## gaseous CaCl2, name: calcium dichloride
ωB97M-V without VV10//ωB97X-D3(BJ) results
permanent dipole moment (PDM): 0.00 D